Simulation summary

According to at 532 nm, r2SCAN carried to HSE06's gap by Miller's rule, phosphorus oxynitride (Pna21) (wavelength: 532) has a largest phase-matched effective d at 532 nm of 1.99 pm/V, a phase-matched d²/n³ at 532 nm of 0.74 pm²/V², a powder's d at 532 nm of 2.22 pm/V and a d for like polarisations at 532 nm in the best direction of 3.83 pm/V. At the at 532 nm, r2SCAN carried to HSE06's gap by Miller's rule level, phospham (R3) (wavelength: 532) shows a largest phase-matched effective d at 532 nm of 0.00 pm/V, a phase-matched d²/n³ at 532 nm of 0.00 pm²/V², a powder's d at 532 nm of 3.83 pm/V and a d for like polarisations at 532 nm in the best direction of 5.20 pm/V.